Q: What does DD-r²SCANH with spin-orbit coupling give for BaZn(CO3)2 (R-3, rhombohedral)?
A: The energy by which the lowest direct gap exceeds the band gap with the DD-r2SCANH functional is 0.00 eV.